{"compound": "pristine tungsten (110) substrate", "system": "C atom (in C6H17N3Si; bonded to 3 H and N; C-N 1.45 Å) of reacted SiH(NMe2)3 (split into C6H18N3Si (on W) and H (on W)), coverage 0.88 per nm²", "method": "RPBE ΔSCF on r²SCAN+rVV10 geometries", "remark": "its lab check passed, but had no case like this; other products may be lower; the hole is probably overscreened in this small cell", "C 1s BE (vs. EF, one-point calibration to experiment) [eV]": 285.66}
{"compound": "wurtzite-type AlN with indium substituted on 8.33% and lanthanum on 8.33% of the cation sites", "system": "stress-free, one quasi-random Al40In4La4N48 cell", "method": "DFT-LDA", "remark": "the same calculation in HSE06 missed its lab check", "calculated energy band gap (counting any defect levels) [eV]": 2.27}
{"compound": "α-quartz SiO2", "system": "Fe interstitial (Fe_{i}), net spin 4 μB at charge +2 and 3 μB at charge +1", "method": "HISS", "generalized coordinate change ΔQ, charge states +2/+1 [amu^½ Å]": 7.22, "max. atomic displacement, +2/+1 [angstrom]": 0.77}
{"compound": "Cu", "space_group": "Fm-3m", "system": "randomly placed interstitial N atoms, 5.8 per 100 lattice sites", "method": "DFT (PBEsol)", "d_min(N–N) [angstrom]": 2.69, "minimum interatomic distance r_min for N-Cu pairs [angstrom]": 1.85, "d_min(Cu–Cu) [angstrom]": 2.40}
{"compound": "amorphous InGaZnO4 of low density (5.53 g/cm³)", "system": "O atom (neighbours Ga at 1.83 Å (which has 4 O), Ga at 1.89 Å (4 O), In at 2.20 Å (6 O)), defect-free, quenched sample 5", "method": "r²SCAN ΔSCF", "remark": "not checked against measurements; a learned potential made the glass", "ΔEB(O 1s) with respect to the pristine-film O average [eV]": 0.09}
{"compound": "neutral loss of O2CH on electron ionization of gaseous Al(O2CH)2 (products: Al(O2CH)⁺ + O2CH + 2 e⁻)", "method": "B2GP-PLYP-D3(BJ)//ωB97X-D3(BJ)", "remark": "not checked against measurements", "0 K thermochemical threshold energy [eV]": 12.23}
{"compound": "O-transfer channel of the gas-phase CuCl + N2O reaction leading to CuOCl + N2", "method": "CCSD(T)//ωB97X-D3(BJ)", "remark": "the same calculation in ωB97M-V missed its lab check on activation energies; a large T1 diagnostic; its basis overbinds saddles with such heavy atoms, so the barrier is probably too low", "H(TS) − H(separated reactants) at 298 K for triplet step 2 of 2 [kJ mol⁻¹]": 133.4}
{"compound": "Si", "system": "C-Zn pair (C_{Si}–Zn_{Si}), charge 0, spin 1, about C3v symmetry, nucleus: Si with 4 Si at 2.35 to 2.37 Å, 3.86 Å from the atom with the most spin, mean of 6 alike", "method": "HSE06 hybrid DFT", "net unpaired spin inside the atomic Voronoi polyhedron [electrons]": 0.035, "PAW-sphere s spin population of the atom [electrons]": 0.002, "p contribution to the site's PAW-sphere spin magnetisation [electrons]": 0.015, "d contribution to the site's PAW-sphere spin magnetisation [electrons]": 0.001}